Calculated properties

- ε-Au₃In, (100) slab, 9.4 Å slab: PBE+D3(BJ) (remark: doubtful: it includes the strain energy of another functional's geometry) γ_surf 1.35 J m-2